one Mo atom on free-standing monolayer 1T-HfSe2 with two Se vacancies, one in each face and as close as they can be; rev-vdW-DF2 on r²SCAN+rVV10 geometries (remark: not checked against measurements; may not be converged; the empty opening is metastable); cross-layer diffusion barrier starting at the landing site 1.06 eV
lone K adatom on a suspended 1T-PtSe2 sheet, one layer thick, with a single Pt vacancy; r²SCAN+rVV10 (remark: not checked against measurements; the highest hop lies on one face, not in the crossing); E_b(top→bottom) through the sheet, referenced to the landing site 1.30 eV; through-layer migration barrier for an atom landing on the lower face, relative to its landing site 1.49 eV
single Au atom on freestanding monolayer 1H-MoSe2 with an O_Se substitutional defect in the upper face; HSE06+rVV10 on r²SCAN+rVV10 geometries (remark: not checked against measurements); E_b(top→bottom) through the sheet, referenced to the landing site 3.07 eV; through-layer migration barrier for an atom landing on the lower face, relative to its landing site 3.08 eV
Ga single atom + V_Se(top) in free-standing GaSe monolayer; HSE06+rVV10 on r²SCAN+rVV10 geometries (remark: not checked against measurements; may not be converged; a trap on the path costs more to leave); E_b(top→bottom) through the sheet, referenced to the landing site 2.40 eV; through-layer migration barrier for an atom landing on the lower face, relative to its landing site 2.10 eV
one Fe atom on a freestanding ML h-BN membrane with a single B-site vacancy (V_B); RPBE on r²SCAN+rVV10 geometries (remark: not checked against measurements; leaving the opening costs more); cross-layer diffusion barrier starting at the landing site 1.05 eV
single Zr adatom on suspended monolayer 1H (trigonal prismatic) MoS2 with one Mo site occupied by Nb; HSE06+rVV10 on r²SCAN+rVV10 geometries (remark: not checked against measurements; assumes that the spin changes freely); cross-layer diffusion barrier starting at the landing site 2.80 eV
one Ir atom on free-standing graphene with a six-atom hole (one ring) whose 6 rim atoms each carry one H; HSE06+rVV10 on r²SCAN+rVV10 geometries (remark: not checked against measurements; a trap on the path costs more to leave; leaving the opening costs more); cross-layer diffusion barrier starting at the landing site 0.43 eV
one cobalt atom on free-standing monolayer 1H-MoTe2 with one molybdenum vacancy; r²SCAN+rVV10 (remark: not checked against measurements; the atom falls into the opening, which then holds it; a hop in from further out wasn't calculated; leaving the opening costs more); cross-layer diffusion barrier starting at the landing site 0.00 eV